A La_Zr[0] center in tetragonal LaZrAs (P4/nmm) (24-atom host supercell) was studied in HSE, where its DOS near E_F (about ±0.4 eV) equals 0.649 states/eV per atom.
the monoclinic Cd3HgS3Se (010) surface (Cm) (film thickness 6.3 Å) was studied in r2SCAN+D4, where its calculated minimum direct band gap equals 2.062 eV.
Within HSE, the (010) surface of La2STe2 (Cmc21) (8.8 Å film) is found to have a calculated minimum direct band gap of 2.076 eV.
The (111) surface of Mg6In2N (Fm-3m) (10.2 Å film) was studied in r²SCAN, where its surface energy per unit area equals 0.64 J m-2.
Within PET-OMAD-S (machine-learned potential), Zr6Ru2LiZn3 (I4mm) is found to have a S-wave velocity of the polycrystalline material of 2.358 km/s and a θ_D from elastic constants of 303.4 K.
Within GGA-PBEsol, K2In2IBr5 (P1) is found to have a formation energy from the elements of -1.24 eV per atom.
A neutral Se vacancy (site 7 of 10) in Nb3Se5 (P1) (48-atom cell) was studied in rev-vdW-DF2, where its calculated HOMO-LUMO gap equals 0.000 eV.
Within r²SCAN, a sheet of Hf2VTe6 (C2/m) (1 layer) is found to have a DOS near E_F (about ±0.2 eV) of 0.337 states/eV per atom, a DOS spin polarization near E_F of 55.49 % and a maximum atom-resolved spin moment of 1.934 Bohr magnetons.
Within r²SCAN, Co2RhNiAgAl5 (Amm2) (remark: doubtful: the cell and its end members may not have kept one structure) is found to have an alloy formation enthalpy from the Amm2 parent compounds Co2RhNi2Al5 and Co2RhAg2Al5 of 13.62 meV/atom.
Within LAK, a two-dimensional (2D) nanosheet of trigonal SbTeBr (P3m1) (2-layer stack) (remark: doubtful) is found to have an ionization energy of 6.46 eV.
hexagonal Zr6Al2P (P-62m) was studied in GGA-PBEsol, where its mean atomic volume equals 19.9 Å3/atom.
tetragonal MnCo5Ga4 (P4/mmm) was studied in r²SCAN (remark: doubtful), where its lattice constant a equals 2.885 Å, its lattice parameter c equals 14.04 Å, its density equals 8.926 g/cc, its mean nearest-neighbor separation equals 2.462 Å and its shortest interatomic distance d_min equals 2.448 Å.
the tetragonal NbMo2 (001) surface (I4/mmm) (film thickness 14.3 Å) was studied in HSE, where its DOS near E_F (about ±0.2 eV) equals 0.913 states/eV per atom.
Within LDA, Ge3C5 (Cm) (remark: doubtful: the cell and its end members may not have kept one structure) is found to have a mixing energy relative to Ge and C in the P63/mmc structure of 742.6 meV/atom.
A Vac_Co[0] center in tetragonal LaCoGeN (P4/nmm) (32-atom host supercell) was studied in PBEsol+DMFT, where its maximum PM-phase persistent d-shell moment equals 0.266 Bohr magnetons and its largest unscreened (instantaneous) d-shell local moment equals 1.409 Bohr magnetons.
Within HISS, the tetragonal PdCrO4 (110) surface (I4_1md) (film thickness 8.9 Å) is found to have an ionization energy of 8.70 eV.
Within HISS, monoclinic TiSn2Pt2Se10 (C2/m) is found to have a calculated bandgap energy of 0.58 eV.
Within r²SCAN, the cubic TaCoCuAl (110) surface (F-43m) (film thickness 10.5 Å) is found to have a mean nearest-neighbor separation of 2.473 Å, a separation of the film's two opposite outermost atomic planes of 9.152 Å and a shortest interatomic distance d_min of 2.390 Å.
monoclinic ZnCdS2 (Pm) was studied in Stillinger-Weber (force field), where its mean atomic volume equals 22.2 Å3/atom.
A Sb_S center (next to 2 Be) in orthorhombic BeHgZnS3 (Imm2) (1 out of 15) was studied in HSE, where its lattice constant a equals 3.813 Å, its length of lattice vector b equals 3.711 Å, its lattice parameter c equals 17.07 Å, its average nearest-neighbor distance at the 2-coordinate dopant site equals 2.426 Å and its atomic volume change ΔΩ/Ω_0 equals 2.515 %.
the tetragonal Nb5Cr4Al (101) surface (P4/mmm) (film thickness 12.2 Å) was studied in r²SCAN, where its mean nearest-neighbor separation equals 2.642 Å, its separation of the film's two opposite outermost atomic planes equals 11.57 Å and its shortest interatomic distance d_min equals 2.517 Å.
An I_Se center in orthorhombic Hg4S2SeTe (Pmm2) (1 out of 4) was studied in r²SCAN, where its substitution energy E_sub equals 0.12 eV.
Within GGA-PBEsol, a neutral Zn vacancy in Zn2CdTe3 (Cmc21) (36-atom cell, from the pure elements) is found to have a defect formation energy of 2.19 eV.
L12 VRh3 was studied in WC, where its DOS near E_F (about ±0.4 eV) equals 0.755 states/eV per atom.
Within r2SCAN+D3(BJ), a two-dimensional (2D) nanosheet of monoclinic PdSnS4 (P2/m) (2-layer stack) is found to have an ionization energy of 6.54 eV.
Within HSE, the monoclinic CsHSe (010) surface (P2_1/m) (film thickness 11.1 Å) is found to have a separation of the film's two opposite outermost atomic planes of 9.075 Å and a shortest interatomic distance d_min of 1.469 Å.
Within r2SCAN+SOC, an Ir_Os center in rhombohedral Li4OsH6 (R-3c) (1 out of 4) is found to have a calculated largest energy gap near the Fermi level of 2.416 eV and a calculated HOMO-LUMO gap of 0.000 eV.
Within PET-OMat-S (machine-learned potential), the tetragonal MgAgZn2 (100) surface (I-4m2) (film thickness 4.1 Å) is found to have a surface energy per unit area of 0.76 J m-2.
MgCd2Y3Au2Ag (Amm2) was studied in SCAN (remark: doubtful: it includes the strain energy of another functional's geometry), where its formation energy from the elements equals -0.78 eV per atom.
The (110) surface of CdSnSb2 (I-42d) (9.2 Å film) was studied in r²SCAN, where its ionization energy equals 4.80 eV.
Within GGA-PBEsol, a neutral Hf vacancy (20-fold site) in Hf3Pd2Al7 (C2/m) (36-atom cell, from the pure elements) (remark: doubtful: it relaxed to a cell whose proportions differ from the given one's by over 8%) is found to have a defect formation energy of 3.51 eV.
Within HSE, ZnVF5 (C2/c) is found to have a calculated HOMO-LUMO gap of 3.553 eV and a maximum atom-resolved spin moment of 1.879 Bohr magnetons.